Calculated properties

| compound | method | remark | activation barrier relative to the adsorbed reactant [eV] | E$_{TS}$ − E(gas-phase reactant) [eV] |
|---|---|---|---|---|
| N(CH$_3$)$_3$_ads → CH$_3$N(CH$_2$)CH$_3$_ads + H_ads on aluminum-terminated Ni$_2$Al$_3$(10$\bar{1}$1) | optB88-vdW//rev-vdW-DF2 | the same calculation in rev-vdW-DF2 missed its lab check | 1.25 | 0.10 |